Computed values

| Formula | Space group | System | Theory | Remark | Result |
|---|---|---|---|---|---|
| TaMoS4 | P-6m2 | As substituting for S (next to 3 Ta), 2.78% As | PBE | - | DOS within ~0.4 eV of EF 0.320 states/eV per atom |
| tetragonal silver tetrafluoroaurate (AgAuF4) | I4/mcm | O_{F}, 12.5% O | LDA | - | a 5.503 Å; lattice constant c 10.37 Å; average distance from the dopant site to its nearest neighbor 1.921 Å; change in average atomic volume -2.828 % |
| monoclinic KCu3S2(100) surface | C2/m | 19.8 Å film | LAK | - | electron affinity 2.79 eV |
| trigonal NaCu4S2O2 | P3m1 | - | WC | doubtful: it includes the strain energy of another functional's geometry | ΔE_mix vs. P-3m1 NaCu4S4 and P-3m1 NaCu4O4 66.99 meV per atom |